Formula & Case & Method & Remark & Mean effective coordination number of In & Mean bond length of In [Å] & Mean Bader charge of In [e] & Shortest distance from In to In [Å] & Shortest distance from In to O vacancy [Å] & Mean change in the bond vectors far from the dopants [Å] \\
\hline
free-standing ZrO$_{2}$ slab (parent phase: monoclinic P21/c, orientation: (001), cation layers: 6) & p(2×1), clean surfaces, 2 In on Zr sites plus 1 O vacancy per 54 Å², dopants one cation layer below the surface & r2SCAN+rVV10 & not checked against measurements & 5.3 & 2.165 & 1.96 & 5.08 & 2.13 & 0.02 \\